Simulation summary

With DFT-PBEsol, we obtain for a single Al adatom on 4H-SiC(0001), with one H on each top Si atom (before reaction with the surface) (remark: the same calculation in r2SCAN+rVV10 missed its lab check) an energy released on adsorbing a free atom from vacuum (positive if exothermic) of 0.56 eV.